| Crystal | Symmetry | Theory | Formation enthalpy [eV/atom] |
|---|---|---|---|
| Mg$_{2}$Cd$_{5}$Se$_{2}$Te$_{5}$ | R3m | PET-OMat-S (machine-learned potential) | -0.64 |